orthorhombic lanthanum iron germanide (La$_3$Fe$_2$Ge$_2$) (space group Immm, no. 71) by r2SCAN+rVV10 => atomic volume 23 Å3/atom